an isolated pair of neutral Be and Ru atoms, lowest electronic state found, the interaction energy over the bare nuclei's repulsion; scalar-relativistic r²SCAN (remark: not checked against measurements); screening function φ(0.125 Å) 0.402; screening function φ(0.15 Å) 0.349; screening function φ(0.2 Å) 0.273; screening function φ(0.25 Å) 0.221; screening function φ(0.3 Å) 0.179; screening function φ(0.35 Å) 0.143
reaction CO* → C* + O* on Rh(111) precovered with 4.0 CHC per nm², slab area 1.01 × 10⁻¹⁴ cm² per cell; harmonic transition-state theory on RPBE//rev-vdW-DF2 (remark: the barrier may be too high, as the path starts above the reactants' lowest state; the surface itself rearranges; the layer rearranges into a higher form than its reference, and a lower one may exist); log10 of the reactive uptake coefficient at 300 °C, excluding site blocking by the layer -22.3
Co(acac)2 adsorbed on Co/Si-terminated CoSi2(110), acac: acetylacetonate; rev-vdW-DF2 (remark: this method missed its lab check on binding energies); harmonic-oscillator adsorption free energy at 10 Pa, 200 °C -1.44 eV; harmonic-oscillator adsorption free energy at 10 Pa, 300 °C -1.10 eV; harmonic-oscillator adsorption free energy at 10 Pa, 400 °C -0.76 eV
H-passivated Si(001)-(2×1) with −3.0% biaxial in-plane strain, reaction C (second layer) + Si (top layer) → C (top layer) + Si (second layer) (direct exchange between the top two layers; the two bonded atoms swap places directly, with no adatom or vacancy to help), slab model with a 2.22 nm² lateral cell; HSE06-D3(BJ)//r²SCAN+rVV10 with a ωB97M-V cluster correction (remark: not checked against measurements); ΔE‡ 3.40 eV; Ea,rev 3.52 eV
aqueous conversion of [In(C7H6N2)(OH)(H2O)4]²⁺ (octahedral, singlet, ligand bound by 1 ring N, protonated at ring N) to [In(C7H6N2)(OH)(H2O)5]²⁺ (pentagonal bipyramidal, singlet, ligand bound by 1 ring N, protonated at ring N), balanced by liquid water; ligand, in any protonation state: benzimidazole; PBE0-D3(BJ)/SMD//B3LYP-D4 with no outer waters (remark: not checked against measurements); standard Gibbs free energy change at 25 °C 21.9 kJ/mol
nitrogen-on-oxygen substitutional defect in amorphous indium-gallium-zinc oxide (In:Ga:Zn molar ratio of 2:1:2), nearest neighbors of the original O atom: Zn (1.88 Å), Ga (2.07 Å), In (2.16 Å), In (2.34 Å); DD-PBE0 (remark: a learned potential made the glass; not checked against measurements, and a related check on crystals missed; a single hole may be bound too weakly; one site in one model); effective Hubbard correlation energy U of the defect -0.12 eV
amorphous phase of HfSiO4, reaction Hf-O + H2 → Hf-H + H-O of one molecule with one Hf-O bond, search over bonds of this kind, lowest result; r²SCAN on r²SCAN+rVV10 geometries (remark: barely checked against measurements; a learned potential made the glass; probably about 0.2 eV too low, to judge by coupled cluster on molecules; the search is unsure in glasses with a metal; the attacked bond doesn't fully break); TS energy (relative to the isolated molecule and bare glass) 1.06 eV
perovskite BaSnO3, (110) film at 0% biaxial strain, space group Pm-3m, pseudocubic axes a ≤ b, single domain at 0 K and fixed strain; r²SCAN+rVV10 with PBEsol's Born charges and ε∞ (remark: not checked against measurements); orientationally averaged static dielectric constant 18.3; out-of-plane ε(0) 18.2; static relative permittivity along the a axis 18.3; total (electronic + ionic) dielectric constant along b 18.3; static dielectric constant along c 18.4
isolated C⁰–Ne⁰ atom pair, in the lowest electronic state located; scalar-relativistic r²SCAN; highest occupied orbital eigenvalue εH at 0.07 Å -7.87 eV; highest occupied orbital eigenvalue εH at 0.1 Å -7.43 eV; highest occupied orbital eigenvalue εH at 0.125 Å -7.23 eV; highest occupied orbital eigenvalue εH at 0.15 Å -6.68 eV; highest occupied orbital eigenvalue εH at 0.2 Å -6.03 eV; highest occupied orbital eigenvalue εH at 0.25 Å -5.78 eV
a-Si3N4 slab terminated by NH2 (4.3 nm⁻²) and NH (4.3 nm⁻²), reaction Ru(PhEt)(Et-chd) → Ru(PhEt)* + Et-chd (Ru(PhEt)(Et-chd) = (1-ethyl-1,4-cyclohexadiene)(ethylbenzene)ruthenium) at a full inhibitor layer of acetic acid (bound by AcOH + NH2* → C2H3O2* + NH3; 4.3 per nm²), 1.16 nm² of surface per supercell; optB88-vdW//r²SCAN+rVV10 (remark: not checked against measurements; from a constrained structure, not a true saddle; its edge-sharing tetrahedra may be unusually reactive; one patch of a glass that a learned potential made; the products lie above the transition state; the slab has a lower form); transition-state energy relative to the separated reactants 1.50 eV; change in transition-state energy due to the inhibitor (inhibited − uninhibited, most favorable site on each) 0.56 eV
clean RuAl(110) surface, surface Ru atom (bonded to 6 Al and 4 Ru, and to C of the adsorbate; 0.1 Å above the adsorbate-free surface's top heavy atom; one of 2 alike) beside reacted tricarbonyl(2,3-dimethylbutadiene)ruthenium (split into C8H10O2Ru (on Al and Ru) and CO (on Ru)), θ = 1.00 nm⁻²; r²SCAN ΔSCF on r²SCAN+rVV10 geometries (remark: its lab check passed, but had no case like this; its calibration, in a metal, may not carry over; other products may be lower); binding energy of the Ru 3d5/2 photoemission line (zero at the Fermi level, calibrated using one measured line) 278.69 eV
wurtzite-structure GaN with 4.17% of its cation sites occupied by B, (0001)-oriented film at +1% biaxial strain, single Ga46B2N48 special quasirandom structure, lowest unconstrained polarization-switching path found for 48 formula units; r²SCAN+rVV10 (remark: not checked against measurements); polarization reversal barrier 110.8 meV per formula unit